{"compound": "glassy Mo0.47Ti0.2N0.33", "method": "DFT-r2SCAN", "remark": "a learned potential made the glass", "ρ [g/cm^3]": 7.76}
{"compound": "a-Zr0.47Cu0.31Al0.13Ni0.09", "method": "DFT-r2SCAN", "remark": "a learned potential made the glass", "ρ [g/cm^3]": 6.79}
{"compound": "glassy Hf0.4Al0.31Ta0.29O1.99", "method": "r²SCAN+rVV10", "remark": "a learned potential made the glass", "ρ [g/cm^3]": 7.465, "Young's modulus [GPa]": 129.520, "⟨CN_cation⟩": 5.710, "mean bond distance [angstrom]": 1.993, "ΔE_f [eV per atom]": -3.351}
{"compound": "glassy O-Nb (28.6 at.% Nb, balance O)", "system": "Bi on the Nb site", "method": "DFT-HSE06", "remark": "this method missed its lab check; a learned potential made the glass; only 2 of 6 sites gave a value", "SD of vertical charge transition level from E_VBM across defect sites (q: -3 → -2) [eV]": 0.08}